* α-cristobalite SiO2(101) surface with 4.9 single silanol groups per nm², band of the O-H stretch of hydrogen-bonded OH bonded to Si (the higher in wavenumber of 2 such; one mode per cell) at the reacting site after the step O-H* + SiMe3(NC4H8) → O-SiMe2(NC4H8)* + CH4, simulation cell of 1.6 nm²: rev-vdW-DF2 (remark: such values missed their lab check in r2SCAN+rVV10; the product may have lower forms) wave number (harmonic) 3372 cm-1